Simulation summary

r2SCAN gives orthorhombic ZrSi$_{2}$O$_{6}$ (C222) (+3.6% biaxial strain in the (001) plane, other dimensions held) a mean distance to the nearest neighbour of 1.681 Å, a shortest distance from Zr to its first shell of neighbours of 1.988 Å and a longest distance from Zr to its first shell of neighbours of 1.988 Å.
PBE predicts that Al3SbAs2 (P3m1) (on the lattice of Ga3SbAs2) has a mean distance to the nearest neighbour of 2.524 Å and a mean distance from the Al site to its 4 nearest neighbours of 2.566 Å.
LDA gives monoclinic MoW$_{2}$NbSi$_{8}$ (P2/m) (+1% biaxial strain in the (010) plane, other dimensions held) a mean distance to the nearest neighbour of 2.617 Å, a shortest distance from Mo to its first shell of neighbours of 2.618 Å and a longest distance from Mo to its first shell of neighbours of 2.653 Å.
rev-vdW-DF2 predicts that trigonal GeBiSb$_{3}$Te$_{7}$ (P3m1) (-3.6% biaxial strain in the (0001) plane, other dimensions held) has a mean distance to the nearest neighbour of 2.991 Å, a shortest distance from Sb to its first shell of neighbours of 2.980 Å and a longest distance from Sb to its first shell of neighbours of 3.138 Å.
rVV10 predicts that orthorhombic ordered W$_{0.25}$Mo$_{0.75}$Te$_{2}$ (Imm2) (+1.5% uniaxial strain along [001], other dimensions held) has a mean distance to the nearest neighbour of 2.768 Å, a shortest distance from W to its first shell of neighbours of 2.771 Å and a longest distance from W to its first shell of neighbours of 2.776 Å.
r2SCAN gives tetragonal Sn$_{2}$Cu$_{2}$Th (P4/nmm) (+2% biaxial strain in the (001) plane, other dimensions held) a mean distance to the nearest neighbour of 2.742 Å and a longest distance from Th to its first shell of neighbours of 3.579 Å.
PBE predicts that monoclinic ordered Mg$_{0.375}$Cd$_{0.625}$O (Pm) (on the lattice of Mg3Zn5O8) has a mean distance to the nearest neighbour of 1.958 Å and a mean distance from the Cd site to its 4 nearest neighbours of 2.120 Å.
PBE predicts that trigonal NiPtFe$_{2}$ (P3m1) (on the lattice of Ru2PtNi) has a mean distance to the nearest neighbour of 2.590 Å and a mean distance from the Fe site to its 12 nearest neighbours of 2.675 Å.